Simulation summary

Within r²SCAN+SOC, electrons in MgPtF6 [R-3] (remark: The electrons are so heavy that they may hop rather than move in bands, which the calculation assumes) is found to have a Seebeck coefficient S at room temperature and doping concentration 1e+18 cm⁻³ of -780 uV/K, a Seebeck coefficient S at room temperature and doping concentration 1e+19 cm⁻³ of -582 uV/K, a Seebeck coefficient S at room temperature and doping concentration 1e+20 cm⁻³ of -384 uV/K and a Seebeck coefficient S at room temperature and doping concentration 1e+21 cm⁻³ of -191 uV/K.
Within r²SCAN, IrGaS [Pmn2_1] is found to have a single-crystal elastic constant C11 of 253 GPa, a single-crystal elastic constant C12 of 92.1 GPa, a single-crystal elastic constant C13 of 45.6 GPa, a single-crystal elastic constant C22 of 272 GPa, a single-crystal elastic constant C23 of 105 GPa and a single-crystal elastic constant C33 of 286 GPa.